Calculated properties

a-SiO2 slab carrying 1.4 free OH per nm² of surface, etch step (*O)2Si(OH)2 + H2O(g) + H2O(g) → (*O)Si(OH)3 + *OH + H2O(g) (H2O breaking the Si-O back bond, with a second H2O as the proton's relay; once the site has reacted with 1 H2O), four-coordinate Si site, Si-O = 1.61/1.63/1.63/1.64 Å in the initial state, 1.61 Å bond dissociates, 1.45 nm² periodic cell / transition-state theory on RPBE//r²SCAN+rVV10 (remark: r2SCAN+rVV10 missed its lab check on barriers; a higher saddle may lie on the way; one patch of a glass that a learned potential made; one site of one small amorphous model; the barrier may be largely the molecule's release from another site; the saddle may be that of another motion; the surface is metastable, as it has a lower form) / log10 of the rate constant in s⁻¹ for reaction from the adsorbed state at 25 °C: -31.4 / log10 of the rate constant in s⁻¹ for reaction from the adsorbed state at 250 °C: -12.2 / log10 of the rate constant in s⁻¹ for reaction from the adsorbed state at 600 °C: -1.9
step CH3CH2OH* → CH3CHOH* + H* on DMBD-precovered Ru(0001) (1.3 DMBD/nm²), 1.59 nm² cell, dmbd: 2,3-dimethylbutadiene / rev-vdW-DF2 (remark: this method missed its lab check on clean surfaces' barriers; any barrier to entering the layer is left out) / transition-state energy relative to the gas-phase reactant: 0.00 eV
Co65W35 with an amorphous structure, melt-quenched, ferromagnetic initial moments, static lattice, two-current model / r²SCAN + Kubo-Greenwood on PBEsol geometries (remark: the same calculation in PBEsol missed its lab check on glasses; spin mixing could raise it; not fully relaxed; this functional tends to overestimate metals' moments; a learned potential made the glass) / residual resistivity: 147 micro-ohm cm
bare Cu(110) substrate, ordered monolayer of the carboxylic acid C13H26O2 (R-COOH → RCOO* + ½ H2, R = dodecyl), Γ = 3.72 molecules nm⁻², 1/cell / optB88-vdW on rev-vdW-DF2 geometries (remark: this kind of calculation missed its lab check; such changes were mostly too negative; noisy by about 0.05 eV; a thicker slab binds a little more weakly) / coating-induced work function change: -0.28 eV
RhSi (Pnma), chlorine at an interstitial site, ground-state site, Cl source: HCl, by-product: H2 / PBEsol on rescaled r²SCAN geometries (remark: not checked against measurements) / solution energy without ZPE correction: 5.84 eV / zero-point-corrected dissolution energy (zero-point term from r²SCAN): 5.84 eV
thermal ALD of Ir on Ir(111) from Ir(acac)(CO)2, then AlH3(N(CH3)3), doses: 10 Pa for 2 s then 100 Pa for 10 s, with 5 s purges, acac: acetylacetonate / a mean-field microkinetic model on rev-vdW-DF2 (worse than guessing on published processes) (remark: this model missed its lab check; the model has no sink for the precursor's carbon, so any that stays limits growth; by-products leave only because the model's crowding weakens their binding; the cycles deposit an excess of the co-reactant's metal, with solid IrAl favoured; the co-reactant alone keeps depositing its own metal) / net GPC (Ir, 200 °C): 0.00 atoms/nm²
CH2NH* → CHNH* + H* on the Al-terminated NiAl(100) surface / optB88-vdW//rev-vdW-DF2 (remark: the same calculation in rev-vdW-DF2 missed its lab check) / activation energy (E_a) relative to the adsorbed reactant state: 0.79 eV / transition-state energy relative to the gas-phase reactant: -2.10 eV
amorphous In-Ga-Zn-O (In:Ga:Zn = 3:1:1), O atom (neighbours Ga at 1.80 Å (which has 4 O), Ga at 1.82 Å (3 O); 3.84 Å from the defect) at an O vacancy holding one H (charge -1; as H on metal; the missing O was bonded to 2 In, 1 Ga and 1 Zn; nearest metals Zn at 2.0 Å, Ga at 2.1 Å, In at 2.3 Å, In at 2.5 Å and In at 3.2 Å) / r²SCAN ΔSCF (remark: not checked against measurements; a learned potential made the glass; it may ionize in a larger cell; metals trap two of the electrons, and in HSE06 such forms are almost never as stable as charge +1; without the cell's charged background, about 0.2 eV higher per unit of positive charge) / core-electron binding energy shift ΔCEBE of O 1s from the O mean in the defect-free film: -0.89 eV